Simulation summary

Calculations on the C_O–Cl_O complex in monoclinic zirconia (P21/c, no. 14) (charge 0, spin 1/2, on the O site with 4 Zr at a mean 2.21 Å and the O site with 3 Zr at a mean 2.09 Å, about C1 symmetry, nucleus: Cl with 3 Zr at 2.43 to 2.58 Å, 1 C at 2.49 Å and 3 O at 2.67 to 2.78 Å, part of the defect, 2.49 Å from the atom with the most spin) with PBEsol on HSE06 geometries (remark: this charge is never the stable one) yield an eQV_zz/h for ³⁵Cl of 13.7 MHz and an atomic spin population (Voronoi partitioning) of 0.107 electrons.